Compound  Space group  Theory  Result
La₂YInO (lanthanum yttrium indium oxide)  P4/mmm  r²SCAN+rVV10  EFG V_zz (In) -4.29 ×10²¹ V/m²; EFG asymmetry (In) 0.00; magnitude of the In quadrupole coupling constant 80.0 MHz; highest pure quadrupole resonance frequency of indium 13.3 MHz; EFG V_zz (O) 0.67 ×10²¹ V/m²; EFG asymmetry (O) 0.00
potassium hexafluoroplumbate(IV)  P-3m1  r2SCAN  EFG V_zz (F) 13.0 ×10²¹ V/m²; EFG asymmetry (F) 0.07
MgGaAlGe (magnesium gallium aluminum germanide)  Pm  r2SCAN  EFG V_zz (Ge) -12.3 ×10²¹ V/m²; EFG asymmetry (Ge) 0.55; magnitude of the Ge quadrupole coupling constant 58.2 MHz; highest pure quadrupole resonance frequency of germanium 9.46 MHz
LaAlV2O8  P-3m1  r2SCAN  EFG V_zz (La) -32.4 ×10²¹ V/m²; EFG asymmetry (La) 0.00; magnitude of the La quadrupole coupling constant 161 MHz; highest pure quadrupole resonance frequency of lanthanum 34.6 MHz; EFG V_zz (Al) -0.61 ×10²¹ V/m²; EFG asymmetry (Al) 0.00
intermetallic CuAu₃Al₂  C2/m  r2SCAN  EFG V_zz (Cu) -2.59 ×10²¹ V/m²; EFG asymmetry (Cu) 0.41; magnitude of the Cu quadrupole coupling constant 13.8 MHz; highest pure quadrupole resonance frequency of copper 7.08 MHz
intermetallic V₆CrGa  Amm2  r2SCAN  EFG V_zz (Cr) -2.61 ×10²¹ V/m²; EFG asymmetry (Cr) 0.12; magnitude of the Cr quadrupole coupling constant 9.48 MHz; highest pure quadrupole resonance frequency of chromium 4.75 MHz; EFG V_zz (Ga) -1.42 ×10²¹ V/m²; EFG asymmetry (Ga) 0.68
Ag₃AsSe₄  Pmn2₁  r²SCAN+rVV10  EFG V_zz (As) 0.45 ×10²¹ V/m²; EFG asymmetry (As) 0.82; magnitude of the As quadrupole coupling constant 3.42 MHz; highest pure quadrupole resonance frequency of arsenic 1.89 MHz
Ag2Nb2(P2O7)3  P63/m  r2SCAN  EFG V_zz (Nb) 1.05 ×10²¹ V/m²; EFG asymmetry (Nb) 0.00; magnitude of the Nb quadrupole coupling constant 8.13 MHz; highest pure quadrupole resonance frequency of niobium 1.36 MHz; EFG V_zz (P) -5.35 ×10²¹ V/m²; EFG asymmetry (P) 0.63
CeHgV2O8  I-4m2  r2SCAN  EFG V_zz (Ce) 6.89 ×10²¹ V/m²; EFG asymmetry (Ce) 0.00
C₂₈H₂₆N₂Te₂  P-1  r²SCAN+rVV10  EFG V_zz (N) -8.39 ×10²¹ V/m²; EFG asymmetry (N) 0.06; magnitude of the N quadrupole coupling constant 4.15 MHz; highest pure quadrupole resonance frequency of nitrogen 3.18 MHz; EFG V_zz (Te) -76.5 ×10²¹ V/m²; EFG asymmetry (Te) 0.64
intermetallic Hf₃Sn  P6₃/mmc  r2SCAN  EFG V_zz (Hf) -15.4 ×10²¹ V/m²; EFG asymmetry (Hf) 0.56; magnitude of the Hf quadrupole coupling constant 1254 MHz; highest pure quadrupole resonance frequency of hafnium 260 MHz; EFG V_zz (Sn) -2.50 ×10²¹ V/m²; EFG asymmetry (Sn) 0.00
IO2F  P212121  r²SCAN+rVV10  EFG V_zz (I) -65.2 ×10²¹ V/m²; EFG asymmetry (I) 0.63; magnitude of the I quadrupole coupling constant 1085 MHz; highest pure quadrupole resonance frequency of iodine 305 MHz; EFG V_zz (F) 16.6 ×10²¹ V/m²; EFG asymmetry (F) 0.04
ZrSnO₃ (zirconium tin oxide)  R-3  r²SCAN+rVV10  EFG V_zz (O) 4.98 ×10²¹ V/m²; EFG asymmetry (O) 0.15; magnitude of the O quadrupole coupling constant 3.08 MHz; highest pure quadrupole resonance frequency of oxygen 0.920 MHz
intermetallic MgHfTi  Cmcm  r2SCAN  EFG V_zz (Mg) 1.06 ×10²¹ V/m²; EFG asymmetry (Mg) 0.46; magnitude of the Mg quadrupole coupling constant 5.08 MHz; highest pure quadrupole resonance frequency of magnesium 1.47 MHz; EFG V_zz (Hf) 9.56 ×10²¹ V/m²; EFG asymmetry (Hf) 0.54
CoO₉Se₃Sr₂  P-1  r²SCAN+U  EFG V_zz (Co) 8.54 ×10²¹ V/m²; EFG asymmetry (Co) 0.69; magnitude of the Co quadrupole coupling constant 86.8 MHz; highest pure quadrupole resonance frequency of cobalt 17.6 MHz
intermetallic Mg₂Ag₃Ga₂  Immm  r2SCAN  EFG V_zz (Mg) -0.30 ×10²¹ V/m²; EFG asymmetry (Mg) 0.05; magnitude of the Mg quadrupole coupling constant 1.45 MHz; highest pure quadrupole resonance frequency of magnesium 0.434 MHz; EFG V_zz (Ga) 7.82 ×10²¹ V/m²; EFG asymmetry (Ga) 0.47
MnV₂Br₆ (manganese vanadium bromide)  C2/m  r²SCAN+U+rVV10  EFG V_zz (Mn) 0.31 ×10²¹ V/m²; EFG asymmetry (Mn) 0.00; magnitude of the Mn quadrupole coupling constant 2.46 MHz; highest pure quadrupole resonance frequency of manganese 0.737 MHz; EFG V_zz (V) 0.28 ×10²¹ V/m²; EFG asymmetry (V) 0.26
CMg₄N₄  Pnma  r2SCAN  EFG V_zz (C) -4.14 ×10²¹ V/m²; EFG asymmetry (C) 0.09
intermetallic Ca₃Mg₂Ga₄  C2/m  r2SCAN  EFG V_zz (Mg) -1.02 ×10²¹ V/m²; EFG asymmetry (Mg) 0.38; magnitude of the Mg quadrupole coupling constant 4.90 MHz; highest pure quadrupole resonance frequency of magnesium 1.43 MHz
ordered Rb₁.₅K₀.₅O  C2/m  r²SCAN+rVV10  EFG V_zz (K) 0.51 ×10²¹ V/m²; EFG asymmetry (K) 0.50; magnitude of the K quadrupole coupling constant 0.739 MHz; highest pure quadrupole resonance frequency of potassium 0.384 MHz
Ca2CrTa2O8  P-1  r²SCAN+U  EFG V_zz (Cr) 2.19 ×10²¹ V/m²; EFG asymmetry (Cr) 0.61; magnitude of the Cr quadrupole coupling constant 7.95 MHz; highest pure quadrupole resonance frequency of chromium 4.21 MHz
Ba₃Zn₅Sc₂O₁₁ (barium zinc scandium oxide)  F-43m  r2SCAN  EFG V_zz (Ba) -8.67 ×10²¹ V/m²; EFG asymmetry (Ba) 0.55; magnitude of the Ba quadrupole coupling constant 49.5 MHz; highest pure quadrupole resonance frequency of barium 25.9 MHz; EFG V_zz (Sc) -0.84 ×10²¹ V/m²; EFG asymmetry (Sc) 0.00
intermetallic Nb₅V  C2/m  r2SCAN  EFG V_zz (V) -0.57 ×10²¹ V/m²; EFG asymmetry (V) 0.63; magnitude of the V quadrupole coupling constant 0.719 MHz; highest pure quadrupole resonance frequency of vanadium 0.148 MHz
BiAuO₃ (bismuth gold oxide)  Cmcm  r2SCAN  EFG V_zz (Bi) 20.9 ×10²¹ V/m²; EFG asymmetry (Bi) 0.10; magnitude of the Bi quadrupole coupling constant 213 MHz; highest pure quadrupole resonance frequency of bismuth 35.4 MHz
MgIr2  P63/mmc  r2SCAN  EFG V_zz (Mg) -0.12 ×10²¹ V/m²; EFG asymmetry (Mg) 0.00; magnitude of the Mg quadrupole coupling constant 0.600 MHz; highest pure quadrupole resonance frequency of magnesium 0.180 MHz
AsFe₂PSr  I4mm  r2SCAN  EFG V_zz (As) -1.60 ×10²¹ V/m²; EFG asymmetry (As) 0.23; magnitude of the As quadrupole coupling constant 12.0 MHz; highest pure quadrupole resonance frequency of arsenic 6.05 MHz; EFG V_zz (P) 0.34 ×10²¹ V/m²; EFG asymmetry (P) 0.18
Ba₆PdAs (barium palladium arsenide)  P-31c  r2SCAN  EFG V_zz (Ba) -13.9 ×10²¹ V/m²; EFG asymmetry (Ba) 0.19; magnitude of the Ba quadrupole coupling constant 79.4 MHz; highest pure quadrupole resonance frequency of barium 39.9 MHz; EFG V_zz (As) -0.76 ×10²¹ V/m²; EFG asymmetry (As) 0.00
Ge₂InLa₆S₁₄  P3  r2SCAN  EFG V_zz (In) 1.48 ×10²¹ V/m²; EFG asymmetry (In) 0.00; magnitude of the In quadrupole coupling constant 27.6 MHz; highest pure quadrupole resonance frequency of indium 4.61 MHz
Sr4NiAu  C2/c  r2SCAN  EFG V_zz (Ni) -2.42 ×10²¹ V/m²; EFG asymmetry (Ni) 0.99; magnitude of the Ni quadrupole coupling constant 9.47 MHz; highest pure quadrupole resonance frequency of nickel 5.46 MHz
Na₂RuOsO₆ (sodium ruthenium osmium oxide)  P2₁/c  r2SCAN  EFG V_zz (Na) -0.68 ×10²¹ V/m²; EFG asymmetry (Na) 0.51; magnitude of the Na quadrupole coupling constant 1.72 MHz; highest pure quadrupole resonance frequency of sodium 0.894 MHz; EFG V_zz (Ru) 0.69 ×10²¹ V/m²; EFG asymmetry (Ru) 0.91
intermetallic NbW₂Mo  Immm  r2SCAN  EFG V_zz (Mo) 3.68 ×10²¹ V/m²; EFG asymmetry (Mo) 0.52; magnitude of the Mo quadrupole coupling constant 1.96 MHz; highest pure quadrupole resonance frequency of molybdenum 0.560 MHz
Y₄Bi₂N (yttrium bismuth nitride)  I4/mmm  r²SCAN+rVV10  EFG V_zz (Bi) -7.86 ×10²¹ V/m²; EFG asymmetry (Bi) 0.00; magnitude of the Bi quadrupole coupling constant 80.2 MHz; highest pure quadrupole resonance frequency of bismuth 13.4 MHz; EFG V_zz (N) 3.78 ×10²¹ V/m²; EFG asymmetry (N) 0.00